First-principles data

a bilayer of H-WSeTe (Se-W-Te from the bottom) on H-WSeTe (Te-W-Se from the bottom) midway between AbA BcB and AbA CaC stacking (sites lettered from the bottom, anions in capitals) was studied in LDA (remark: not checked against measurements), where its stacking energy relative to AbA BcB equals 22.44 meV per unit cell and its interlayer distance between facing atomic planes equals 3.129 Å.